α-cristobalite SiO2(101) with 4.9 single silanols per nm², band of the Si-O stretch of O bonded to Ga and Si (one mode per cell) at the reacting site after the step O-SiMe3* + GaMe3 → O-GaMe2* + SiMe4 (earlier: SiMe3(NMe2) binds at O-H and loses NMe2 as HNMe2), 1.6 nm² cell by GGA-PBEsol (remark: the product may have lower forms) → mean length of the stretching bonds 1.611 Å
β-Si₃N₄(0001) functionalized with OH at 6.0/nm² and NH at 6.0/nm², band of the antisymmetric Si-N stretch of NH bonded to two Si (mixed with the Si-O stretch of OH bonded to Si; bend of OH bonded to Si; 11 modes per cell), in-plane cell area of 1.5 nm² by GGA-PBEsol → mean length of the stretching bonds 1.730 Å